{"compound": "bare TiN(100)", "system": "surface Ti atom (bonded to 5 N, and to F of the adsorbate; 0.2 Å above the adsorbate-free surface's top heavy atom; one of 3 alike) beside reacted SF4 (split into FS (on Ti) and 3 × F (on Ti)), coverage 0.86 per nm²", "method": "r2SCAN ΔSCF on r2SCAN+rVV10 geometries", "remark": "its lab check passed, but had no case like this; its calibration, in a metal, may not carry over; other products may be lower", "core-level Ti 2p3/2 binding energy (from the Fermi level, calibrated to one measured line) [eV]": 455.73}
{"compound": "bare, unpassivated (101) surface of the anatase polymorph of TiO2", "system": "surface Ti atom (bonded to 5 O, and to N of the adsorbate; 0.8 Å below the adsorbate-free surface's top heavy atom) beside intact adsorbed N2O, coverage 0.86 per nm²", "method": "PBEsol ΔSCF on r2SCAN+rVV10 geometries", "remark": "its calibration, in a metal, may not carry over; less sure for a transition metal in a compound", "core-level Ti 2p3/2 binding energy (from the vacuum level of the adsorbate-free surface, calibrated to one measured line) [eV]": 462.97}
{"compound": "bare monoclinic ZrO2(-111)", "system": "Ti atom (bonded to 4 Cl, and to O of the surface) of intact adsorbed TiCl4, coverage 0.75 per nm²", "method": "HSE06 ΔSCF on r2SCAN+rVV10 geometries", "remark": "its lab check passed, but had no case like this; its calibration, in a metal, may not carry over; less sure, as electrons probably drifted into a level that the hole pulls down; less sure for a transition metal in a compound", "core-level Ti 2p3/2 binding energy (from the vacuum level of the adsorbate-free surface, calibrated to one measured line) [eV]": 463.40}
{"compound": "pristine titanium (0001) substrate", "system": "surface Ti atom (bonded to 9 Ti, and to 2 N of the adsorbate; 0.2 Å above the adsorbate-free surface's top heavy atom) beside the adsorbed product of the step N2H4 → NHNH2* + H* (N2H4 dissociates at a bond to H), coverage 0.84 per nm²", "method": "r2SCAN ΔSCF on r2SCAN+rVV10 geometries", "remark": "its lab check passed, but had no case like this; the product may have lower forms", "core-level Ti 2p3/2 binding energy (from the Fermi level, calibrated to one measured line) [eV]": 453.84, "core-level Ti 2p3/2 binding-energy shift (relative to the substrate's own line) [eV]": 0.12, "initial-state part of the Ti 2p3/2 shift (relative to the substrate's own line) [eV]": 0.30, "final-state (screening) part of the Ti 2p3/2 shift (relative to the substrate's own line) [eV]": -0.18}
{"compound": "TiN(001)/amorphous HfO2/TiN(001)", "system": "Ti atom (bonded to 5 N at 2.03 to 2.12 Å and 1 O at 2.21 Å; bonded to the added O; 4.2 Å into the electrode from the electrode's outer plane) at O on N's site (4.2 Å into the electrode from the electrode's outer plane) in a stack", "method": "PBEsol ΔSCF on r2SCAN geometries", "remark": "atoms' shifts narrowly missed their lab check; one small model of the interface; the stack has a lower, rebuilt form", "core-level Ti 2p3/2 binding energy (from the Fermi level, calibrated to one measured line) [eV]": 455.55, "core-level Ti 2p binding-energy shift (relative to the mean line inside the electrode without the defect) [eV]": -0.06, "initial-state part of the Ti 2p shift (relative to the mean line inside the electrode without the defect) [eV]": 0.03, "final-state (screening) part of the Ti 2p shift (relative to the mean line inside the electrode without the defect) [eV]": -0.09}